Ir7Fe (Fm-3m), wavelength: 633, thickness: 10; DFT (r2SCAN); yellowness b*: 2; chroma C*: 2; share of sunlight that a flat surface absorbs: 22 %; transmittance of daylight through a film 10 nm thick: 10 %
YBi12O20 (I23); DFT (r2SCAN); formation energy: -1.4 eV per atom
LaCdGa (C2/m); DFT (r2SCAN); resistivity at 300 K of a square wire 8 nm wide in r2SCAN, with any correction for spin-orbit coupling: 102.5 μΩ cm; Drude lifetime of the electrons at 300 K: 9.1 fs; phonon-limited resistivity at 77 K by Ziman's formula in r2SCAN, with any correction for spin-orbit coupling: 17.83 μΩ cm; plasma energy in r2SCAN: 2.54 eV; rise of the phonon-limited resistivity with temperature at 300 K in r2SCAN, with any correction for spin-orbit coupling: 0.343 % per K; ratio of the highest to the lowest resistivity by direction in r2SCAN, with any correction for spin-orbit coupling: 1.93
PdMgCa (Pnma); DFT (r2SCAN); plasma energy in r2SCAN: 4.57 eV; resistivity at 300 K of a square wire 8 nm wide in r2SCAN: 19.9 μΩ cm; phonon-limited resistivity at 77 K by Ziman's formula in r2SCAN: 1.66 μΩ cm; Drude lifetime of the electrons at 300 K in r2SCAN: 23.9 fs; rise of the phonon-limited resistivity with temperature at 300 K in r2SCAN: 0.360 % per K; ratio of the highest to the lowest resistivity by direction: 1.37